Simulation summary

| Compound | Space group | Theory | Calculated maximum gap around the Fermi energy [eV] | Calculated E_gap (HOMO-LUMO) [eV] |
|---|---|---|---|---|
| Ge4 N8 Si1 Sn1 | C2/m, #12 | HSE06@PBE | 2.386 | 2.386 |